DFT results

Ba6ZnAu [I4/mmm] | GGA-PBEsol | mean atomic volume: 43.8 Å3/atom